Calculated properties

- orthorhombic Al1 Cd1 F6 Na1 [Pnma]: r²SCAN calculated minimum direct energy gap 5.70 eV
- smithsonite (zinc carbonate): r2SCAN+rVV10 calculated minimum direct energy gap 5.31 eV
- LiBaAlF6 [P21/c]: r²SCAN calculated minimum direct energy gap 8.53 eV
- scheelite hafnium germanate: HSE06 calculated minimum direct energy gap 6.36 eV, calculated fundamental gap including spin–orbit effects 6.20 eV
- cubic Bi1 La3 O6 [Ia-3]: HSE06 calculated minimum direct energy gap 3.65 eV
- monoclinic In5 S6 Tl1 [P2₁/m]: HSE06 calculated minimum direct energy gap 1.83 eV, calculated fundamental gap including spin–orbit effects 1.70 eV
- CuGePSe [Pca21]: r²SCAN calculated minimum direct energy gap 0.56 eV, calculated fundamental gap including spin–orbit effects 0.45 eV
- β-Sr2SiO4 [P21/c]: HSE06 calculated minimum direct energy gap 6.37 eV, calculated fundamental gap including spin–orbit effects 6.34 eV
- AlGeTe3 [R-3]: HSE06 calculated minimum direct energy gap 1.83 eV, calculated fundamental gap including spin–orbit effects 1.48 eV
- chalcopyrite silver gallium telluride: r2SCANh calculated minimum direct energy gap 1.29 eV, density 5.88 g/cc, E_compound − E_competing phases -48 meV per atom; vs measured: band gap = 1.32 eV (chalcopyrite, 298 K, direct), density = 6.05 g/cm³ (chalcopyrite, X-ray)
- hexagonal AgAlO₂ (silver aluminate) [P6₃/mmc]: r²SCAN calculated minimum direct energy gap 3.00 eV
- tetragonal As1 Br1 Cd2 [I-42d]: HSE06 calculated minimum direct energy gap 1.46 eV, calculated fundamental gap including spin–orbit effects 1.36 eV